DFT results

When MgCa2PN (P4/mmm) is calculated with r2SCAN, the mean Bader atomic volume of calcium is 13.1 Å³, the mean Bader atomic volume of magnesium is 6.9 Å³, the mean Bader atomic volume of phosphorus is 40.3 Å³ and the mean Bader atomic volume of nitrogen is 19.7 Å³.
We ran r2SCAN on BaVNiP2 (I-4m2) and found that its elastic stiffness C11 is 156 GPa, its elastic stiffness C12 is 42.1 GPa, its elastic stiffness C13 is 51.8 GPa, its elastic stiffness C33 is 108 GPa, its elastic stiffness C44 is 39.1 GPa and its elastic stiffness C66 is 60.1 GPa.